DFT-LDA gives a neutral H interstitial in BaSrTiSnO6 (Pmm2) (30-atom cell) a largest shift of a host atom of 0.234 Å.

r2SCAN meta-GGA gives a freestanding sheet of orthorhombic CrAlO₂Cl₂ (Pmm2) (1 layer) a net magnetic moment of 0.5 μB/atom.

DFT (PBE) predicts that a neutral Sb antisite on the Te site (site 1 of 6) in a sheet of Bi₃SbTe₆ (20-atom cell) (remark: doubtful: the moment doesn't fit the electron count, so bands are partly filled on this k-mesh) has a net spin moment of the cell of 0.764 μB and a largest spin moment on one atom of 0.081 μB.

DFT (PBEsol) gives a (010) slab of orthorhombic CoNiSi₂ (Pmn2₁) (15.6 Å film) a density of states within about 0.2 eV of the Fermi level of 0.582 states/eV per atom.

DFT (PBE) predicts that a neutral vacant O site (site 3 of 3) in monoclinic Rh₃IrO₈ (C2/m) (24-atom cell, from the pure elements) has a formation energy of 2.6 eV.

r2SCAN meta-GGA gives a (100) slab of orthorhombic ordered Zr₀.₂₅Hf₀.₇₅O₂ (Cmmm) (6.8 Å film) a calculated band gap of 4.6 eV.

DFT (PBEsol) predicts that a neutral vacant Cs site (site 2 of 3) in orthorhombic ordered CsCl₀.₆Br₀.₄ (Cmmm) (30-atom cell) (remark: doubtful: the moment doesn't fit the electron count, so bands are partly filled on this k-mesh) has a calculated widest gap near the Fermi level of 4.877 eV and a calculated gap between filled and empty levels of 0.000 eV.

revPBE gives a Cd-for-Zn substitution in tetragonal ZnIn₂ (I4/mcm) (25% Cd) a density of states within about 0.4 eV of the Fermi level of 0.437 states/eV per atom.

Experimentally, bulk CuI (F-43m) has a band gap of 3.0 eV (approximate). DFT (PBE) gives a (101̄0) slab of wurtzite CuI (14.9 Å film) a calculated band gap of 1.4 eV.

DFT-LDA gives a (010) slab of monoclinic SnGe₂STe₂ (Cm) (8.4 Å film) (remark: doubtful: it includes the strain energy of another functional's geometry) a surface energy of 0.4 J/m2.

DFT (PBEsol) predicts that a (001) slab of monoclinic ordered TiSi₀.₅Ge₁.₅ (P2/c) (4.3 Å film) has a density of states within about 0.2 eV of the Fermi level of 0.728 states/eV per atom.

Measurements on ZnTe (F-43m) find an electron affinity of 3.5 eV (approximate value). HSE06@PBE gives a (110) slab of cubic ZnTe (F4̄3m) (6.4 Å film) an electron affinity of 3.5 eV.

HSE06 hybrid DFT predicts that a (112̄0) slab of 3R-CuInO₂ (10.1 Å film) has a calculated band gap of 1.4 eV.

DFT (PBE) gives a H-for-O substitution (site 3 of 4) in trigonal ordered K₀.₅Rb₀.₅AlGeO₄ (P3) (12.5% H) a lattice constant a of 5.397 Å, a lattice constant c of 9.578 Å, a mean distance from the doped site to its 2 nearest neighbours of 1.973 Å and a change in volume per atom of 6.357 %.

vdW-DF gives a neutral Sn interstitial in MgSnO2 (Pm) (24-atom cell, from the pure elements) (remark: doubtful: it includes the strain energy of another functional's geometry) a formation energy of 2.0 eV.

LAK predicts that a (010) slab of orthorhombic ordered Si₀.₅Ge₀.₅O₂ (Cmmm) (9.3 Å film) has an electron affinity of 5.4 eV.